DFT results

Calculations on AlO(OH) (aluminium oxyhydroxide) (Pmn2_1, No. 31) with PBEsol yield an E_f of -2.37 eV/atom. Experimentally, AlO(OH) (boehmite, Cmcm) has a formation enthalpy of -987.4 kJ/mol (298 K).
Calculations on InTa2S4 (Pmm2, No. 25) with r2SCAN yield a theoretical Eg of 0.00 eV.
Calculations on ordered Ba0.5Sr0.5B2C2 (I422, No. 97) (temperature: 300) with Boltzmann equation in PET-OMAD (on a structure that the potential relaxed and DFT didn't) yield a κ-weighted median phonon MFP (MLIP, BTE, 300 K) of 22.4 nm.
With r²SCAN+rVV10, we obtain for CdAl2SnSb4 (I-42m) a theoretical Kane energy at the minimum direct band gap of 10.01 eV and a theoretical energy of the absorption threshold above the fundamental gap of 0.33 eV.
Calculations on SrCaNF (R3m, No. 160) with r²SCAN+rVV10 yield a net spin moment of 0.00 μ_B/atom.
Calculations on NbReO6 (I4, No. 79) with HSE06 yield a theoretical Eg of 2.06 eV.
Calculations on Ta2WH2 (Imm2, No. 44) with r2SCAN yield an E_f of -0.10 eV/atom.
With r2SCAN, we obtain for YTcB2 (Pnma, No. 62) a net spin moment of 0.00 μ_B/atom.